DFT results

Q: What does DFT-HSE06 give for Y2IrIn (space group P4/mmm, tetragonal)?
A: The calculated bandgap energy is 0.00 eV.

Q: What does DD-r²SCANH give for CN2OS2 (space group P212121) (at 4 GPa)?
A: The calculated bandgap energy is 4.00 eV.

Q: What does DFT-r2SCAN give for HfZr2C2 (space group C2/m, monoclinic)?
A: The calculated bandgap energy is 0.00 eV.

Task: estimate the MS-PBEl result for VTa4HfC6 (space group P-3m1, trigonal).
Answer: calculated bandgap energy 0.00 eV